{"compound": "AlMg4", "space_group": "Immm, orthorhombic", "method": "r2SCAN", "elastic Debye temperature [K]": 451.9}
{"compound": "IrAgS2", "space_group": "R3m, rhombohedral", "method": "r2SCAN", "density [g/cm³]": 8.574, "mean distance to the nearest neighbour [Å]": 2.501, "lattice constant a [Å]": 3.566, "lattice constant c [Å]": 19.22, "mean distance from the Ag site to its 16 nearest neighbours [Å]": 3.329}
{"compound": "MoTiGe", "space_group": "P4/nmm, tetragonal", "method": "r2SCAN", "density of states within about 0.2 eV of the Fermi level [states/eV per atom]": 0.769}
{"compound": "Ru2VNb3", "space_group": "Pm, monoclinic", "method": "r2SCAN", "volume [Å³ per atom]": 16}
{"compound": "Ag2CdPt", "space_group": "P-6m2, hexagonal", "method": "RPA@r2SCAN", "formation energy [eV per atom]": 0.0}
{"compound": "Ag2SbTe", "space_group": "P-6m2", "method": "r2SCAN+SOC", "formation energy [eV per atom]": 0.1}
{"compound": "Ga4PAs2Sb", "space_group": "I-42m, tetragonal", "method": "PBEsol", "bulk modulus [GPa]": 67}
{"compound": "ordered AlP0.5As0.5", "space_group": "P-4m2, tetragonal", "system": "at 2 gigapascals", "method": "AM05", "theoretical band gap [eV]": 1.1}
{"compound": "BiMgKBr6", "space_group": "P312, trigonal", "method": "PBEsol", "lowest optical phonon at the zone centre (negative if imaginary) [cm⁻¹]": 24.87, "mean electronic relative permittivity": 3.604, "long-wavelength refractive index (mean over directions)": 1.898, "birefringence (extraordinary less ordinary index)": -0.190}
{"compound": "chalcopyrite AlAgS2", "lab value": "refractive index 2.3 (chalcopyrite)", "method": "r2SCAN", "mean electronic relative permittivity": 5.263, "long-wavelength refractive index (mean over directions)": 2.294, "birefringence (extraordinary less ordinary index)": -0.076}
{"compound": "GaPdRuZr", "space_group": "F-43m, cubic", "method": "r2SCAN-L", "formation energy [eV per atom]": -0.6}
{"compound": "rock-salt ScS", "method": "r2SCAN", "remark": "without LO-TO splitting", "highest zone-center phonon frequency [cm⁻¹]": 316}
{"compound": "HfY2O3", "space_group": "I4/mmm, tetragonal", "method": "r2SCAN", "volume [Å³ per atom]": 13}
{"compound": "CaN2Cl2", "space_group": "C2/m", "system": "+1.6% biaxial strain in the (001) plane", "method": "evGW@r2SCAN", "theoretical smallest direct gap [eV]": 11.01}
{"compound": "Sn4PdCo2", "space_group": "R-3m, rhombohedral", "method": "r2SCAN", "lowest optical phonon at the zone centre (negative if imaginary) [cm⁻¹]": 91.40}
{"compound": "AlMn3", "space_group": "Fm-3m, cubic", "method": "r2SCAN", "remark": "not the ground state; doubtful", "volume [Å³ per atom]": 13}
{"compound": "Ga3ZnMn4Ge4", "space_group": "Amm2, orthorhombic", "method": "PBEsol", "formation energy [eV per atom]": -0.1}
{"compound": "SnGeSi4", "space_group": "Imm2, orthorhombic", "system": "at 0.5 gigapascals", "method": "M05-2X", "theoretical smallest direct gap [eV]": 2.662}
{"compound": "AlB2-type YSi2", "system": "under uniaxial strain of +2.4% in the [1-100] direction", "method": "HISS", "density of states within about 0.2 eV of the Fermi level [states/eV per atom]": 0.484, "mean Fermi velocity [10⁵ m/s]": 7.595, "uniaxial stress, positive in tension [GPa]": -3.774}
{"compound": "NbCu3Se3Te", "space_group": "R3m, rhombohedral", "method": "PBEsol", "lowest optical phonon at the zone centre (negative if imaginary) [cm⁻¹]": 71.22, "mean electronic relative permittivity": 8.637, "long-wavelength refractive index (mean over directions)": 2.939}
{"compound": "wolframite-type GaTaO4", "space_group": "P2/c", "system": "+2.4% biaxial strain in the (001) plane", "method": "HSE06", "remark": "without LO-TO splitting", "highest zone-center phonon frequency [cm⁻¹]": 822}
{"compound": "Ga4Ti2Lu", "space_group": "I4/mmm, tetragonal", "system": "under uniaxial strain of +1.2% in the [001] direction", "method": "PBEsol+DMFT", "largest lasting moment of a d shell in the paramagnet [μB]": 0.323, "largest instantaneous moment of a d shell [μB]": 1.665, "mass enhancement of the quasiparticles": 1.236}
{"compound": "GaAlBaSe4", "space_group": "Ama2, orthorhombic", "system": "under uniaxial strain of -1.5% in the [001] direction", "method": "HSE06", "theoretical smallest direct gap [eV]": 3.520}
{"compound": "BeLi2SiSe4", "space_group": "I-4, tetragonal", "method": "PBEsol", "remark": "without LO-TO splitting", "highest zone-center phonon frequency [cm⁻¹]": 494}